## Cd2HgZnSe2S2 (Pmm2)
HSE06 results
ω$_{max}$(Γ) of the simulation cell: 294.0 cm^-1
mixing energy relative to Cd$_{2}$HgZnSe$_{4}$ and Cd$_{2}$HgZnS$_{4}$ in the Pmm2 structure: 8.241 meV per atom

## ZnSF (C2)
r²SCAN results
ω$_{max}$(Γ) of the simulation cell: 524.3 cm^-1